Calculated properties

tetragonal P3 Pd2 Pt2 Sr2 (space group I-4m2) was studied in r²SCAN, where its electronic DOS at the Fermi energy equals 0.33 per eV per atom. Within r²SCAN, tetragonal Co2 Fe1 Ge1 (space group P4/mmm) is found to have an electronic DOS at the Fermi energy of 0.23 per eV per atom.